DFT results

At the PBEsol on r2SCAN geometries level, amorphous SiO₂ with one added Ni atom (charge q = +2, EF − E_VBM = Eg/2, mean of the per-cell minimum-energy sites) (remark: not checked against measurements; a learned potential made the glass) shows a solution energy (against bulk Ni) of 5.06 eV and a solution energy (against a free Ni atom) of -0.40 eV.
At the transition-state theory on HSE06-D3(BJ)//r2SCAN+rVV10 level, the reaction In(CH3)2* → InCH3* + CH3* (decomposition of an adsorbed fragment; the group's CH3 moves to a surface Si atom that is three or more bonds from its site, and its In atom bonds to a surface Si atom that is two bonds from its site) at the two atoms of one dimer (Si-In(CH3)2 and Si-CH3) on otherwise uncovered silicon (001) surface with 2×1 periodicity (A = 2.36 nm² per surface cell) (remark: r2SCAN+rVV10 missed its lab check on barriers; the path was followed in a higher electronic state; the surface rearranged as it relaxed) shows a log10 of the rate constant of crossing the barrier in s⁻¹ (400 °C) of 10.9, a log10 of the rate constant of crossing the barrier in s⁻¹ (600 °C) of 11.3, a log10 of the rate constant of crossing the barrier in s⁻¹ (800 °C) of 11.6 and a log10 of the rate constant of crossing the barrier in s⁻¹ (1000 °C) of 11.8.
According to scalar-relativistic CCSD(T), an isolated Co⁰–Rh⁰ atom pair (pair energy minus the sum of the isolated-atom energies, lowest state found) (remark: not checked against measurements; less sure, as one determinant describes the pair poorly) has an interaction energy (1.3 Å apart) of 23.30 eV, an interaction energy (1.4 Å apart) of 13.13 eV, an interaction energy (1.6 Å apart) of 3.363 eV, an interaction energy (1.8 Å apart) of -0.790 eV and an interaction energy (2 Å apart) of -1.954 eV.
According to GGA-PBEsol, tetragonal (P42/nmc) Hf0.5Zr0.5O2 with Ga on 6.25% of the cation sites and compensating vacancies on 1.56% of the O sites (clamped to the polar phase's (111) plane at -2% biaxial strain, in its own lowest orientation, one quasi-random Hf15Zr15Ga2O63 cell) (remark: the same calculation in r2SCAN+rVV10 missed its lab check; the tetragonal cell is distorted, and is tetragonal only on average; the cell is held, and may deform if free) has a mean static permittivity (at fixed strain) of 29.0, a static permittivity normal to the film (at fixed strain, with its fourfold axis at about 55° to the film's normal) of 25.2, a lowest principal static permittivity (at fixed strain) of 19.1, a middle principal static permittivity (at fixed strain) of 27.3 and a highest principal static permittivity (at fixed strain) of 40.5.
According to optB88-vdW//rev-vdW-DF2, the reaction HI* + F* → HF* + I* on Ru(0001) precovered with 11.8 O per nm² (1.02 nm² cell) (remark: the same calculation in rev-vdW-DF2 missed its lab check on clean surfaces' barriers; the barrier may be too low, as DFT didn't follow the whole path; DFT didn't follow the whole path) has an activation barrier from the separately adsorbed reactants of 0.62 eV and a reverse activation barrier from the separately adsorbed products of 1.77 eV.
According to PBE0-D3(BJ)/SMD//B3LYP-D4 with no outer waters, [Co(H₂O)₆]^3+ + C₄H₄O₆^2- = [Co(C₄H₄O₆)(H₂O)₄]^+ + 2 H₂O (aqueous) (ligand, in any protonation state: L-tartrate) (remark: the same calculation in ωB97M-V/SMD missed its lab check; the method's mean absolute error on like measurements is 8.8 log units) has a log10 of the binding constant at 25 °C of 28.3.
According to r2SCAN+rVV10//rev-vdW-DF2, decomposition of surface-bound Ir(CH₂CHCH₂) to Ir* and CH₂CHCH₂* on Al/Ir-terminated IrAl (110) (remark: this method puts whole depositions too far uphill) has a reaction energy (each species adsorbed separately) of 0.64 eV.
At the r2SCAN on r2SCAN+rVV10 geometries level, a surface Si atom (bonded to 3 O, and to O of the adsorbate; 1.5 Å below the adsorbate-free surface's top heavy atom) beside reacted MeSO3H (split into CH3O3S (on Si) and H (on O)) on dried amorphous SiO₂ surface with strained, exposed Si and a free OH density of 1.4 nm⁻² (surface coverage 0.69 nm⁻²) (remark: one small patch, and a learned potential made the glass; the surface is metastable, as it has a lower form; other products may be lower) shows a Bader charge of Si (ground state) of 3.23 e and a Bader charge of Si (with the core hole, counting its charge) of 3.49 e.
At the HSE level, V_O with 2 added H near the a-HfO₂/a-InGaZnO₄ interface (z = 2.4 Å into amorphous InGaZnO₄, with z = 0 at interface 1) (remark: one site in one model; includes a wider rearrangement of the stack; a lower structure may be missing; the passivant doesn't stay bonded at the defect; not checked against measurements) shows a binding energy (positive if bound) relative to 2 free H atoms (Fermi level at the VBM of amorphous InGaZnO4) of 11.04 eV, a binding energy (positive if bound) relative to 2 free H atoms (Fermi level at mid-gap of amorphous InGaZnO4) of 8.41 eV and a binding energy (positive if bound) relative to 2 free H atoms (Fermi level at the CBM of amorphous InGaZnO4) of 5.79 eV.
According to scalar-relativistic LDA, an isolated pair of neutral Na and V atoms (lowest electronic state found, relative to the separate atoms) (remark: not checked against measurements) has an interaction energy (1 Å apart) of 54.92 eV, an interaction energy (1.1 Å apart) of 35.16 eV, an interaction energy (1.2 Å apart) of 22.25 eV, an interaction energy (1.3 Å apart) of 14.07 eV, an interaction energy (1.4 Å apart) of 8.977 eV and an interaction energy (1.5 Å apart) of 5.812 eV.
At the transition-state theory on ωB97M-V//r2SCAN+rVV10 level, SiCl4 adsorbed on amorphous Si₃N₄ with 4.3 NH₂ and 4.3 NH per 100 Å² of surface (A = 1.16 nm² per cell) (remark: not checked against measurements; includes a surface proton's move; one patch of a glass that a learned potential made; the slab has a lower form) shows a Arrhenius activation energy of molecular desorption (250 °C) of 0.99 eV, a log10 of the rate constant of molecular desorption in s⁻¹ (150 °C) of 5.0, a log10 of the rate constant of molecular desorption in s⁻¹ (250 °C) of 7.3, a log10 of the rate constant of molecular desorption in s⁻¹ (350 °C) of 8.8 and a log10 of the rate constant of molecular desorption in s⁻¹ (450 °C) of 9.9.
At the r2SCAN+rVV10 level, an N atom (in C8H22MoN4; bonded to 2 C and Mo, and to W of the surface; N-C 1.44 to 1.46 Å, N-Mo 2.29 Å, N-surface W 2.14 Å; one of 2 alike) of reacted Mo(NMe2)4 (split into C8H22MoN4 (on W) and 2 × H (on W)) on bare W(110) slab (surface coverage 0.88 nm⁻²) (remark: other products may be lower) shows a height above the adsorbate-free surface's top heavy atom of 2.1 Å.
At the r2SCAN+rVV10 level, the polar Pca2₁ phase of Hf₀.₅Zr₀.₅O₂ with 12.5 cat.% La and compensating vacancies on 3.12% of O sites ((111) thin film under +2% biaxial strain, one quasirandom Hf₁₄Zr₁₄La₄O₆₂ supercell) (remark: the polar phase is strongly distorted) shows an effective coordination number of La of 7.2, a mean bond length of La of 2.448 Å, an effective coordination number of Hf of 6.5, a mean bond length of Hf of 2.141 Å, an effective coordination number of Zr of 6.1 and a mean bond length of Zr of 2.136 Å.
At the HISS level, a Si dangling bond (backed by two O and one Si) with added OH near the interface of SiO2 on Si0.75Ge0.25(110) strained to Si (z = 1.4 Å into amorphous SiO₂, with z = 0 at interface 1) (remark: one site in one model; shallow levels aren't counted; a lower structure may be missing) shows a stable charge across the gap of Si0.75Ge0.25 of 0.00 e.
At the ωB97X-D3(BJ) level, gaseous FeBr(CO)2⁺ (quintet, cation of: bromodicarbonyliron) shows a Fe-Br distance of 2.223 Å, a Fe-C distance (center to ligand) of 2.131 Å, a Br-Fe-C angle of 113 degrees and a C-Fe-C angle of 134 degrees.
According to HSE06-D3(BJ)//r2SCAN+rVV10, the reaction Ru(EtCp)(NC4H4) → Ru(NC4H4)* + EtCp* (Ru(EtCp)(NC4H4) = (ethylcyclopentadienyl)(pyrrolyl)ruthenium) on hydroxylated monoclinic ZrO₂(1̄11) with 4.5 bridging OH nm⁻² (A = 1.33 nm² per cell) (remark: not checked against measurements) has a reaction energy (from the separated reactants to the adsorbed products) of 0.93 eV.